According to PBEsol, with HSE06's band energies, Cu2MgSiTe4 (I-42m) has an electron mobility weighted by the density-of-states effective mass to the power 3/2 of 160 cm²/Vs and an electron mobility along the c axis of a tetragonal, trigonal or hexagonal crystal of 260 cm²/Vs.
At the PBEsol, with HSE06's band energies level, Bi2 O6 Sr1 (P-31m) shows an electron mobility weighted by the density-of-states effective mass to the power 3/2 of 21 cm²/Vs and a μn (∥ c) of 51 cm²/Vs.
At the PBEsol, with HSE06's band energies level, K1 Nd1 O2 (R-3m) shows an electron mobility weighted by the density-of-states effective mass to the power 3/2 of 65 cm²/Vs and an electron mobility along the c axis of a tetragonal, trigonal or hexagonal crystal of 30 cm²/Vs.
At the PBEsol, with HSE06's band energies level, KZnP (P63/mmc) shows an electron mobility weighted by the density-of-states effective mass to the power 3/2 of 38 cm²/Vs and an electron mobility along the c axis of a tetragonal, trigonal or hexagonal crystal of 250 cm²/Vs.
According to PBEsol, with HSE06's band energies, TbHBr2 (P63/mmc) has an electron mobility weighted by the density-of-states effective mass to the power 3/2 of 67 cm²/Vs and a μn (∥ c) of 13 cm²/Vs.
According to PBEsol, with HSE06's band energies, Li2 Mg1 O2 (P-3m1) has an electron mobility weighted by the density-of-states effective mass to the power 3/2 of 46 cm²/Vs and an electron mobility along the c axis of a tetragonal, trigonal or hexagonal crystal of 140 cm²/Vs.
According to PBEsol, with HSE06's band energies, Ba1 Li1 P1 (P-6m2) has an electron mobility weighted by the density-of-states effective mass to the power 3/2 of 24 cm²/Vs, an electron mobility along the c axis of a tetragonal, trigonal or hexagonal crystal of 220 cm²/Vs and a valley factor (electrons) of 1.4.
According to PBEsol, with HSE06's band energies, wurtzite BeO has an electron mobility weighted by the density-of-states effective mass to the power 3/2 of 200 cm²/Vs and an electron mobility along the c axis of a tetragonal, trigonal or hexagonal crystal of 450 cm²/Vs.
According to PBEsol, with HSE06's band energies, InSnO3 (P-31m) has an electron mobility weighted by the density-of-states effective mass to the power 3/2 of 26 cm²/Vs and a μn (∥ c) of 210 cm²/Vs.
According to PBEsol, with HSE06's band energies, chalcopyrite NaPN2 has an electron mobility weighted by the density-of-states effective mass to the power 3/2 of 38 cm²/Vs, a p-type weighted mobility μp(md*/m0)^(3/2) of 110 cm²/Vs, a hole mobility perpendicular to the c axis in a tetragonal, trigonal or hexagonal crystal of 6 cm²/Vs, an electron mobility along the c axis of a tetragonal, trigonal or hexagonal crystal of 46 cm²/Vs and a μ_amb of 10.5 cm²/Vs.
According to PBEsol, with HSE06's band energies, Al2 Ge1 N4 Zn1 (I-42m) has an electron mobility weighted by the density-of-states effective mass to the power 3/2 of 140 cm²/Vs and an electron mobility along the c axis of a tetragonal, trigonal or hexagonal crystal of 790 cm²/Vs.